compound	symmetry	case	method	remark	result
Sn$_{5}$Ge$_{3}$P$_{8}$	Cm	-	r2SCAN+D3(BJ)	-	formation energy referenced to the R$\bar{3}$m phases of GeP and SnP 25.48 meV atom⁻¹
NiO	Fm-3m	neutral Ni vacancy, 32-atom cell	DFT (PBEsol)	not the ground state	near-Fermi-level density of states (DOS, window half-width ≈ 0.4 eV) 0.854 states/eV per atom; degree of spin polarisation around E$_{F}$ -16.31 %; total spin moment m$_{s}$ of the cell 11.99 Bohr magnetons; maximum local spin moment 0.812 Bohr magnetons
Hf$_{2}$Ta$_{3}$	C2/m	-	DFT (PBEsol)	-	E$_{form}$ 0.11 eV/atom
bismuth tantalate(010)	Cm	7.9 Å slab	PET-OMAD-S (machine-learned potential)	-	surface energy γ 0.52 J/m^2